DFT results

When a vacancy of N next to interstitial H in h-BN (P63/mmc) (at the measured lattice, charge +1, spin 1/2, about Cs symmetry, nucleus: B with 2 N at 1.39 to 1.40 Å, with the most spin, mean of 2 alike) is calculated with PBEsol on HSE06 geometries (remark: this charge is never the stable one), the isotropic hyperfine parameter a for ¹¹B is 144 MHz, the ¹¹B anisotropic hyperfine constant b (A∥ = a + 2b) is 16.5 MHz, the nuclear quadrupole coupling constant of ¹¹B is -3.85 MHz and the net spin within the atom's Voronoi cell is 0.289 electrons.